First-principles data

With PBEsol ΔSCF on r2SCAN+rVV10 geometries, we obtain for a surface Ru atom (bonded to 9 Ru, and to Cl of the adsorbate; level with the adsorbate-free surface's top heavy atom; one of 4 alike) beside intact adsorbed NbCl5 on uncovered (0001) face of ruthenium (at a coverage of 0.99/nm²) (remark: its lab check passed, but had no case like this) a Ru 3d5/2 core-level binding energy relative to EF (calibrated against one experimental peak) of 279.69 eV and a Ru 3d5/2 binding energy shift relative to the substrate peak of -0.30 eV.
Calculations on a surface Ru atom (bonded to 6 Al and 4 Ru, and to 2 C of the adsorbate; 0.2 Å above the adsorbate-free surface's top heavy atom; one of 2 alike) beside intact adsorbed aniline on bare RuAl(110) (coverage 1.00 per nm²) with r2SCAN ΔSCF on r2SCAN+rVV10 geometries (remark: its lab check passed, but had no case like this; its calibration, in a metal, may not carry over) yield a Ru 3d5/2 core-level binding energy relative to EF (calibrated against one experimental peak) of 278.88 eV.